{"compound": "α-gallium(III) nitride", "system": "boron substituting for gallium adjacent to a gallium monovacancy, charge -2, spin 1/2, about C1 symmetry, nucleus: Ga with 4 N at 1.93 to 1.99 Å, 1.99 Å from the atom with the most spin", "method": "DD-PBE0 on HSE06 geometries", "⁶⁹Ga quadrupole coupling constant [MHz]": 17.3, "integrated spin magnetization in the atom's Voronoi volume [electrons]": -0.006}